Simulation summary

amorphous HfO2 with 6.7 OH per nm², recoil ejection of Hf(OH) from the surface, 14.71 eV center-of-mass recoil of Hf(OH) along the outward normal, with its Hf atom 2.22 Å below the highest atom and 6 Hf-O bonds to the substrate, cell area 1.19 nm², T = 0 K, one trajectory / r²SCAN molecular dynamics (remark: may be off, as the trajectory didn't conserve energy well; a learned potential made the glass) / angle of its flight from the normal (as the Hf(OH)5 comes clear) 13 degrees / kinetic energy of its lateral motion (as the Hf(OH)5 comes clear) 0.13 eV / kinetic energy of its rotation and vibration (as the Hf(OH)5 comes clear) 1.42 eV / kinetic energy of the slab (as the Hf(OH)5 comes clear) 1.22 eV / largest displacement in the slab (as the Hf(OH)5 comes clear) 1.54 Å